DFT (r2SCAN) gives K2RbSc3Te6 (#8) (remark: without LO-TO splitting) a highest-frequency Γ mode without LO–TO splitting of 242 cm-1. DFT (PBEsol) gives MnCo (#221) (+1.2% biaxial strain in the (110) plane) a density of states within about 0.2 eV of the Fermi energy of 0.902 states/eV per atom, an average electron speed at the Fermi level of 3.147 10⁵ m/s, a spin polarisation near the Fermi level of 82.17 %, a largest single-site spin moment (m_max) of 2.739 μB, an E_strained − E_unstrained of 4.220 meV per atom and an average in-plane stress (tensile positive) of 4.958 GPa. DFT (LDA) gives ordered Cd0.5Mg0.5S0.25Se0.75 (#156) a calculated minimum direct band gap of 1.184 eV. r2SCAN+SOC predicts that WAlO4 (#65) (+2% biaxial strain in the (001) plane, other dimensions held) has a density of states within about 0.2 eV of the Fermi energy of 0.183 states/eV per atom. DFT (PBEsol) gives MgAlIn2 (#119) (+3% biaxial strain in the (001) plane) a lowest zone-center optical phonon frequency (negative if imaginary) of 87.80 cm-1. hybrid DFT (HSE06) predicts that Mg2Cu3Sb (#166) has a volume of 17 Å^3/atom. PBEsol+SOC gives Sr2RhAg (#123) an average electron speed at the Fermi level of 5.030 10⁵ m/s. DFT (PBEsol) gives ordered Cd0.5Hg0.25Zn0.25S (#160) (+3% uniaxial strain along [1-100], other dimensions held) a lowest zone-center optical phonon frequency (negative if imaginary) of 27.77 cm-1. DFT (PBEsol) gives Nb2W3 (#166) (remark: without LO-TO splitting) a highest-frequency Γ mode without LO–TO splitting of 259 cm-1. hybrid DFT (HSE06) predicts that ZnO (#108) (-1.5% biaxial strain in the (110) plane) has a calculated minimum direct band gap of 2.685 eV. Experimentally, unstrained ZnO (P63mc) has a band gap of 3.4 eV (0 K). DFT (PBEsol) predicts that BaPbC4N4S4 (#5) has a bulk modulus B of 23 GPa. SCAN predicts that AgScZr2 (Pmm2) (on the lattice of MgScZr2) has a density of states within about 0.2 eV of the Fermi energy of 1.303 states/eV per atom and an average electron speed at the Fermi level of 2.178 10⁵ m/s.